Computed values

Crystal	Functional	Remark	Cl-Si distance in the transition state (breaking bond) [Å]	Magnitude of the transition state's imaginary frequency (rigid slab) [cm-1]	Net Bader charge on the adsorbate in the transition state [e]	Zero-point correction to the forward barrier [eV]
elementary step *SiBrCl → *SiBr + *Cl over Sc/Si-terminated ScSi(010) (lattice parameters ordered c < a < b)	rev-vdW-DF2	the barrier may be far too high, as the path may not begin at the reactant's lowest pose; the saddle is mainly another motion than the bond's breaking	2.20	48	-1.26	0.00